Calculated properties

Compound	Symmetry	System	Functional	Remark	Result
ordered Zr0.5Ti0.5N	C2/m	-	SevenNet-0 (machine-learned potential)	-	highest zone-centre vibration of the computed cell 542.2 cm⁻¹
Hf2Co	I4/mcm	-	CHGNet 0.3.0 (machine-learned potential)	-	highest zone-centre vibration of the computed cell 117.2 cm⁻¹
orthorhombic bismuth triselenide	Pnma	-	PET-OMat-S+D3(BJ) (machine-learned potential)	-	highest zone-centre vibration of the computed cell 184.1 cm⁻¹
BaSrCu4O6	C2/m	-	HSE06 hybrid DFT	doubtful: differences from other cells or methods may come from unequal k-meshes, smearings or other settings	highest zone-centre vibration of the computed cell 611.5 cm⁻¹
Sr2SBr2	C2/m	-	rVV10	-	highest zone-centre vibration of the computed cell 224.8 cm⁻¹
ordered Cd0.5Hg0.5S	I-42d	-	WC	-	highest zone-centre vibration of the computed cell 296.0 cm⁻¹
CsRbLi4AsP	Pmm2	-	HSE06 hybrid DFT	-	highest zone-centre vibration of the computed cell 461.9 cm⁻¹; energy of mixing from CsRbLi4As2 and CsRbLi4P2 in the Pmm2 structure 2.223 meV/atom
KRbSnCl6	P3m1	-	HSE06 hybrid DFT	-	highest zone-centre vibration of the computed cell 309.3 cm⁻¹
ZrTiGe2O8	Immm	-	r2SCAN+D3(BJ)-ATM	-	highest zone-centre vibration of the computed cell 838.1 cm⁻¹
Ba2Al3InO8	P3	-	r2SCAN meta-GGA	-	highest zone-centre vibration of the computed cell 963.4 cm⁻¹
TaMo3	Immm	-	PET-OMat-S (machine-learned potential)	-	highest zone-centre vibration of the computed cell 250.4 cm⁻¹
SiSeS	P21	-	r2SCAN+D3(BJ)	-	highest zone-centre vibration of the computed cell 571.2 cm⁻¹; energy of mixing from SiS2 and SiSe2 in the P21/c structure 5.044 meV/atom
BaCd3O4	Cmmm	-	r2SCAN meta-GGA	-	highest zone-centre vibration of the computed cell 537.5 cm⁻¹
Mg3ZnS2Se2	C2	-	r2SCAN meta-GGA	-	highest zone-centre vibration of the computed cell 341.8 cm⁻¹; energy of mixing from Mg2SSe and Zn2SSe in the I-42d structure 9.353 meV/atom
AgMnInTe3	P1	biaxially strained by +3% in the (100) plane	PET-OMat-S (machine-learned potential)	-	highest zone-centre vibration of the computed cell 181.2 cm⁻¹; energy relative to the unstrained cell 7.960 meV/atom; mean in-plane stress, positive in tension 1.250 GPa
Ti2VSi2	P4/mbm	-	PET-OMat-S (machine-learned potential)	-	highest zone-centre vibration of the computed cell 478.5 cm⁻¹